- Al(C<sub>9</sub>H<sub>6</sub>NO)(H<sub>2</sub>O)<sub>4</sub>²⁺ (aq), octahedral, singlet, ligand bound by 1 phenolic O and 1 ring N; ligand, in any protonation state: 8-hydroxyquinolinate: ωB97M-V/SMD//B3LYP-D4 with no outer waters intrinsic atomic orbital charge on Al 1.50 e, intrinsic atomic orbital charge on the 8-hydroxyquinolinate ligand -0.40 e, mean intrinsic atomic orbital charge per water ligand 0.22 e, intrinsic atomic orbital charge on the most positive H 0.458 e